We ran r2SCAN+U shifted to the HSE06 gap on monoclinic CoAgF4 in P21/c and found that its computed absorption edge offset above Eg is 0.00 eV, its lowest photon energy with direct absorption coefficient α_dir ≥ 10 μm⁻¹ is 1.94 eV and its ideal solar cell efficiency η (thickness L = 0.5 μm, direct absorption) is 24.1 %.